Simulation summary

With PBE+D3(BJ), we obtain for monoclinic HfPtS4 (C2/m, no. 12) a volume of 20.1 Å³/atom.